The (110) surface of Fe4PtNi (Pmmm) (4.2 Å film) was studied in LDA, where its electronic density of states near the Fermi level (within about 0.2 eV) equals 1.167 states/eV per atom and its max. atomic spin moment ms equals 2.877 μB.
hexagonal Mg4Ir2GeSi (11-20) (P-6m2, no. 187) (4.2-Å-thick slab) was studied in r²SCAN, where its electronic density of states near the Fermi level (within about 0.2 eV) equals 0.660 states/eV per atom.
monoclinic Cr2ZrS4 (001) (C2/m, no. 12) (5.4-Å-thick slab) was studied in LDA, where its electronic density of states near the Fermi level (within about 0.2 eV) equals 0.656 states/eV per atom, its spin polarisation in the vicinity of the Fermi level equals 20.62 % and its max. atomic spin moment ms equals 1.639 μB.
Within r2SCAN+D3(BJ), hexagonal Nb2BAs (P63/mmc, no. 194) is found to have an electronic density of states near the Fermi level (within about 0.2 eV) of 0.288 states/eV per atom.
cubic ZrRuNiIn (110) (F-43m, no. 216) (6.7-Å-thick slab) was studied in r²SCAN, where its electronic density of states near the Fermi level (within about 0.2 eV) equals 0.755 states/eV per atom.
A (110) film of Mg2Sc3Ni2 (about 11 Å thick (on the ordered crystal's own axes)) was studied in r²SCAN, where its electronic density of states near the Fermi level (within about 0.2 eV) equals 0.838 states/eV per atom, its spin polarisation in the vicinity of the Fermi level equals 15.23 % and its max. atomic spin moment ms equals 0.627 μB.
Within rMS-RPBEl, monoclinic Nb2Ni7 (C2/m, no. 12) is found to have an electronic density of states near the Fermi level (within about 0.2 eV) of 0.746 states/eV per atom.
Within HSE, rhombohedral Pt3Zn2 (10-11) (R-3m, no. 166) (7.3-Å-thick slab) is found to have an electronic density of states near the Fermi level (within about 0.2 eV) of 0.404 states/eV per atom.
Within r²SCAN, orthorhombic V11Ru (001) (Immm, no. 71) (6.2-Å-thick slab) is found to have an electronic density of states near the Fermi level (within about 0.2 eV) of 1.377 states/eV per atom.
Within GGA-PBEsol, a (100) slab of BaFeSi3 (thickness ≈ 8 Å, indices referred to the ordered cell, Ni substituted for the outermost Fe) is found to have an electronic density of states near the Fermi level (within about 0.2 eV) of 0.625 states/eV per atom.
Within BEEF-vdW, L10 VRh (110) (21.0-Å-thick slab) is found to have an electronic density of states near the Fermi level (within about 0.2 eV) of 1.143 states/eV per atom.
Within SCAN+rVV10, cubic TiFe2Rh (110) (F-43m, no. 216) (6.2-Å-thick slab) (remark: doubtful) is found to have an electronic density of states near the Fermi level (within about 0.2 eV) of 0.610 states/eV per atom, a spin polarisation in the vicinity of the Fermi level of -52.32 % and a max. atomic spin moment ms of 3.126 μB.
Within HSE, the (010) surface of CoNiAs (Pnma) (7.0 Å film) is found to have an electronic density of states near the Fermi level (within about 0.2 eV) of 0.306 states/eV per atom.
Within LDA, rhombohedral Mo2Ru5 (11-20) (R-3m, no. 166) (6.7-Å-thick slab) is found to have an electronic density of states near the Fermi level (within about 0.2 eV) of 1.224 states/eV per atom.
Within r2SCAN+SOC, rhombohedral Y4PtZn2Al (11-20) (R-3m, no. 166) (12.4-Å-thick slab) is found to have an electronic density of states near the Fermi level (within about 0.2 eV) of 0.623 states/eV per atom.
tetragonal NbSn2 (101) (I4/mcm, no. 140) (4.3-Å-thick slab) was studied in GGA-PBEsol, where its electronic density of states near the Fermi level (within about 0.2 eV) equals 0.654 states/eV per atom.
rhombohedral SrMgPd2 (R-3m, no. 166) was studied in GGA-PBEsol, where its electronic density of states near the Fermi level (within about 0.2 eV) equals 0.406 states/eV per atom and its mean Fermi speed equals 5.955 10⁵ m/s.
Within HSE, orthorhombic perovskite SrNbO3 (100) (11.3-Å-thick slab) is found to have an electronic density of states near the Fermi level (within about 0.2 eV) of 0.327 states/eV per atom.
Within LDA, rhombohedral Y2Ga2Se (11-20) (R-3m, no. 166) (4.1-Å-thick slab) is found to have an electronic density of states near the Fermi level (within about 0.2 eV) of 0.766 states/eV per atom.
Within LDA, trigonal Ba2Ca7 (0001) (P-31m, no. 162) (9.7-Å-thick slab) is found to have an electronic density of states near the Fermi level (within about 0.2 eV) of 1.797 states/eV per atom.
The (101) surface of Y5Pd4In (P4/mmm) (6.9 Å film) was studied in GGA-PBEsol, where its electronic density of states near the Fermi level (within about 0.2 eV) equals 0.731 states/eV per atom.
Within HSE, SrZnSn2 (P21/m) is found to have an electronic density of states near the Fermi level (within about 0.2 eV) of 0.201 states/eV per atom.
A nanosheet of hexagonal NbTe2 (P63/mmc, no. 194) (3 monolayers) was studied in HISS, where its electronic density of states near the Fermi level (within about 0.2 eV) equals 0.548 states/eV per atom.
A nanosheet of monoclinic IrCo3Te8 (C2/m, no. 12) (2 monolayers) was studied in HISS, where its electronic density of states near the Fermi level (within about 0.2 eV) equals 0.296 states/eV per atom.